Simulation summary

* a Σ17(410) grain boundary in Mo: r2SCAN (VASP, on a learned potential's structure, cutoff ev: 450, mesh ang: 32, semicore: True) specific grain-boundary energy 2.159 J/m^2
* O on Cu(111) under +5% strain: r2SCAN (our DFT code, four layers) oxygen adsorption energy (θ = 1/4 ML) -2.01 eV
* silicon contacted by amorphous Ni$_{0.50}$Si$_{0.50}$ (sample 4) with Se in place of Si at site 2 of plane 3 (4 neighboring Si atoms): HSE06 + SOC dopant segregation energy referenced to the bulk -1.46 eV, ΔSBH for electrons -0.949 eV
* oxygen on the Ir(111)-supported Rh monolayer following 7 L O$_{2}$ exposure at 600 K: r2SCAN (VASP) differential E$_{ads}$(O) at final coverage -2.12 eV, mean ΔE$_{ads}$ per adsorbed O atom -2.14 eV
* (510) Σ13 coincidence-site-lattice boundary of tungsten with an interstitial sulfur atom in hole 1: LDA (SIESTA, on a learned potential's structure, basis: double-ζ polarised, mesh ang: 28, transmission mesh ang: 130) specific grain boundary resistance 1.079 fΩ m²
* oxygen on Ni(111), after 30 L of O2 at 400 K: BEEF-vdW (VASP) differential E$_{ads}$(O) at final coverage -2.17 eV, mean ΔE$_{ads}$ per adsorbed O atom -2.20 eV
* P atom moving along an interfacial Si(III)-O-Si(III) unit in Si(110)/SiO$_{2}$ (structure C, across site 19, Si-O-Si = 138°): HSE06 (CP2K, on relaxed structures, arrangements: 3) site energy difference (final site minus initial site) 0.130 eV
* rhodium Σ19(331) boundary with N incorporated interstitially at position no. 1: r2SCAN (our DFT code, on a learned potential's structure, grain ang: 15, mesh ang: 32, relaxed ang: 10) E$_{seg}$ per defect -1.01 eV, specific grain-boundary energy 0.32 J/m^2
* oxygen on a monolayer of Ru on Os on Ru(0001): r2SCAN (VASP, free layers: 2, k points: 12, layers: 4, spin orbit: False) oxygen adsorption energy (θ = 1/4 ML) -2.95 eV, perpendicular O vibrational frequency at 1/4 ML 507 cm-1
* (11$\bar{2}$2) grain boundary in Ru with interstitial S at site 1: r²SCAN E$_{seg}$ per defect -0.96 eV, specific grain-boundary energy 0.14 J/m^2, excess volume 0.551 Å, specific grain boundary resistance 0.649 fΩ m²
* Cu Σ19(331) GB with S substituting for Cu at the open site: r²SCAN E$_{seg}$ per defect -0.51 eV, excess volume 1.41 Å
* a-Ti$_{0.50}$(Si,Ge)0.50/Si$_{0.5}$Ge$_{0.5}$ contact sample #13 with Ga_Ge at film site #1 (5 Ti + 1 Ge coordination): HSE06 + SOC dopant segregation energy referenced to the bulk -0.89 eV, ΔSBH for electrons -0.08 eV